{"compound": "P42/nmc-phase HfO2 whose cation sites are 12.5% Al and whose O sites are 3.12% vacant, the vacancies compensating the dopant", "system": "coherent with the (111) plane of the polar phase at 0% biaxial strain, in its own most stable orientation, one SQS supercell (Hf28Al4O62)", "method": "LDA", "remark": "the same calculation in r2SCAN+rVV10 missed its lab check; a more distorted form of the stress-free polar phase is lower; the tetragonal cell is distorted, and is tetragonal only on average", "relative energy (polar Pca2_1 film = 0) [meV per formula unit]": -53.8}
{"compound": "polar orthorhombic (Pca21) ZrO2 with N on 3.12% of the anion sites and compensating vacancies on 1.56% of the O sites", "system": "clamped to the polar phase's (111) plane at 0% biaxial strain, in its own lowest orientation, Zr32O61N2 cell", "method": "LDA", "remark": "not checked against measurements", "relative energy (polar Pca2_1 film = 0) [meV per formula unit]": 0.0}
{"compound": "tetragonal (P42/nmc) HfO2 with In on 6.25% of the cation sites and compensating vacancies on 1.56% of the O sites", "system": "clamped to the polar phase's (111) plane at 0% biaxial strain, in its own lowest orientation, one quasi-random Hf30In2O63 cell", "method": "LDA", "remark": "the same calculation in r2SCAN+rVV10 missed its lab check; the tetragonal cell is distorted, and is tetragonal only on average", "relative energy (polar Pca2_1 film = 0) [meV per formula unit]": 40.7}
{"compound": "tetragonal P42/nmc ZrO2 with Ce substituting 12.5% of the cations", "system": "coherent with the (111) plane of the polar phase at 0% biaxial strain, in its own most stable orientation, one SQS supercell (Zr28Ce4O64)", "method": "HSE06 on r2SCAN+rVV10 geometries", "remark": "the same calculation in r2SCAN+rVV10 missed its lab check", "relative energy (polar Pca2_1 film = 0) [meV per formula unit]": 16.3}
{"compound": "P42/nmc-phase Hf0.5Zr0.5O2 whose cation sites are 3.12% Zn and whose O sites are 1.56% vacant, the vacancies compensating the dopant", "system": "coherent with the (001) plane of the polar phase at 0% biaxial strain, in its own most stable orientation, one SQS supercell (Zr16Hf15ZnO63)", "method": "r²SCAN", "remark": "the same calculation in r2SCAN+rVV10 missed its lab check; the tetragonal cell has distorted in this method", "relative energy (polar Pca2_1 film = 0) [meV per formula unit]": 39.3}
{"compound": "Ga-doped m-ZrO2 (P21/c), 6.25 cat% Ga, with 1.56% compensating O vacancies", "system": "coherent with the (001) plane of the polar phase at +3% biaxial strain, in its own most stable orientation, one SQS supercell (Zr30Ga2O63)", "method": "GGA-PBEsol", "remark": "not checked against measurements; the polar phase is strongly distorted", "relative energy (polar Pca2_1 film = 0) [meV per formula unit]": -101.0}
{"compound": "nonpolar orthorhombic Pbcn polymorph of Hf0.5Zr0.5O2 at an Sn cation fraction of 6.25%", "system": "coherent with the (111) plane of the polar phase at +2% biaxial strain, in its own most stable orientation, one SQS supercell (Hf15Zr15Sn2O64)", "method": "r²SCAN", "remark": "not checked against measurements", "relative energy (polar Pca2_1 film = 0) [meV per formula unit]": 15.4}
{"compound": "monoclinic (P21/c) HfO2 with Sc on 6.25% of the cation sites and compensating vacancies on 1.56% of the O sites", "system": "clamped to the polar phase's (001) plane at 0% biaxial strain, in its own lowest orientation, one quasi-random Hf30Sc2O63 cell", "method": "r2SCAN+rVV10", "remark": "not checked against measurements", "relative energy (polar Pca2_1 film = 0) [meV per formula unit]": -38.9}
{"compound": "Be:Hf0.5Zr0.5O2 in the antipolar Pbca phase, 3.12 cation% Be, with compensating V_O on 1.56% of O sites", "system": "coherent with the (111) plane of the polar phase at +2% biaxial strain, in its own most stable orientation, one SQS supercell (Zr16Hf15BeO63)", "method": "r2SCAN+rVV10", "remark": "not checked against measurements", "relative energy (polar Pca2_1 film = 0) [meV per formula unit]": 11.2}
{"compound": "P42/nmc tetragonal Hf0.5Zr0.5O2 containing 6.25% aluminum and 6.25% tantalum on the metal sites", "system": "coherent with the (001) plane of the polar phase at 0% biaxial strain, in its own most stable orientation, one SQS supercell (Hf14Zr14Al2Ta2O64)", "method": "LDA", "remark": "the same calculation in r2SCAN+rVV10 missed its lab check; the tetragonal cell is distorted, and is tetragonal only on average", "relative energy (polar Pca2_1 film = 0) [meV per formula unit]": 20.0}
{"compound": "polar orthorhombic (Pca21) Hf0.5Zr0.5O2", "system": "clamped to the polar phase's (101) plane at -1% biaxial strain, in its own lowest orientation, one quasi-random Hf16Zr16O64 cell", "method": "HSE06 on r2SCAN+rVV10 geometries", "remark": "not checked against measurements", "relative energy (polar Pca2_1 film = 0) [meV per formula unit]": 0.0}
{"compound": "monoclinic ZrO2 (P21/c) missing 1.56% of its O atoms, with the resulting vacancies uncompensated", "system": "pseudomorphic to the polar phase's (111) plane biaxially strained by +2%, adopting its own minimum-energy orientation, Zr32O63 cell", "method": "r2SCAN+rVV10", "remark": "not checked against measurements", "relative energy (polar Pca2_1 film = 0) [meV per formula unit]": -11.7}
{"compound": "Nd:HfO2 in the antipolar Pbca phase, 6.25 cation% Nd, with compensating V_O on 1.56% of O sites", "system": "coherent with the (111) plane of the polar phase at +2% biaxial strain, in its own most stable orientation, one SQS supercell (Hf30Nd2O63)", "method": "r2SCAN+rVV10", "remark": "not checked against measurements", "relative energy (polar Pca2_1 film = 0) [meV per formula unit]": -17.7}
{"compound": "m-phase ZrO2 with P21/c symmetry", "system": "epitaxially strained to the (011) plane of the polar phase at +1% biaxial strain, in its own lowest-energy orientation", "method": "LDA", "remark": "not checked against measurements", "relative energy (polar Pca2_1 film = 0) [meV per formula unit]": 75.6}
{"compound": "Al,Nb-codoped polar orthorhombic HfO2 (Pca2₁) with 6.25% Al and 6.25% Nb on the cation sites", "system": "coherent with the (001) plane of the polar phase at 0% biaxial strain, in its own most stable orientation, one SQS supercell (Hf28Al2Nb2O64)", "method": "LDA", "remark": "not checked against measurements", "relative energy (polar Pca2_1 film = 0) [meV per formula unit]": 0.0}
{"compound": "cerium-doped Hf0.5Zr0.5O2, monoclinic P21/c polymorph, 12.5% cation-site doping", "system": "coherent with the (001) plane of the polar phase at -2% biaxial strain, in its own most stable orientation, one SQS supercell (Hf14Zr14Ce4O64)", "method": "GGA-PBEsol", "remark": "not checked against measurements; the monoclinic phase is strongly distorted", "relative energy (polar Pca2_1 film = 0) [meV per formula unit]": -15.6}
{"compound": "antipolar orthorhombic (Pbca) Hf0.5Zr0.5O2 with Lu on 6.25% of the cation sites and compensating vacancies on 1.56% of the O sites", "system": "clamped to the polar phase's (001) plane at 0% biaxial strain, in its own lowest orientation, one quasi-random Hf15Zr15Lu2O63 cell", "method": "GGA-PBEsol", "remark": "not checked against measurements", "relative energy (polar Pca2_1 film = 0) [meV per formula unit]": -9.3}
{"compound": "ZrO2 (polar orthorhombic Pca2₁) doped with Zn on 3.12% of the cation sublattice and charge-balanced by vacancies on 1.56% of O sites", "system": "coherent with the (111) plane of the polar phase at 0% biaxial strain, in its own most stable orientation, one SQS supercell (Zr31ZnO63)", "method": "r2SCAN+rVV10", "remark": "not checked against measurements", "relative energy (polar Pca2_1 film = 0) [meV per formula unit]": 0.0}
{"compound": "lanthanum-doped o-HfO2 (Pbcn), dopant content 6.25% of cation sites, compensating oxygen-vacancy content 1.56% of oxygen sites", "system": "coherent with the (001) plane of the polar phase at -2% biaxial strain, in its own most stable orientation, one SQS supercell (Hf30La2O63)", "method": "r²SCAN", "remark": "not checked against measurements", "relative energy (polar Pca2_1 film = 0) [meV per formula unit]": 4.6}
{"compound": "antipolar orthorhombic (Pbca) HfO2 with Ti on 6.25% of the cation sites", "system": "clamped to the polar phase's (001) plane at +1% biaxial strain, in its own lowest orientation, one quasi-random Hf30Ti2O64 cell", "method": "r2SCAN+rVV10", "remark": "not checked against measurements", "relative energy (polar Pca2_1 film = 0) [meV per formula unit]": -18.1}
{"compound": "polar orthorhombic (Pca21) HfO2 with La on 6.25% of the cation sites and Ta on 6.25% of the cation sites", "system": "clamped to the polar phase's (001) plane at 0% biaxial strain, in its own lowest orientation, one quasi-random Hf28La2Ta2O64 cell", "method": "r²SCAN", "remark": "not checked against measurements", "relative energy (polar Pca2_1 film = 0) [meV per formula unit]": 0.0}
{"compound": "Ti-substituted Pbca HfO2 (antipolar orthorhombic), Ti/(all cations) = 12.5%", "system": "coherent with the (001) plane of the polar phase at 0% biaxial strain, in its own most stable orientation, one SQS supercell (Hf28Ti4O64)", "method": "r²SCAN", "remark": "not checked against measurements", "relative energy (polar Pca2_1 film = 0) [meV per formula unit]": -4.9}